DFT results

crystal; functional; total (electronic + ionic) dielectric constant
β-sodium aluminate; r2SCAN meta-GGA; 6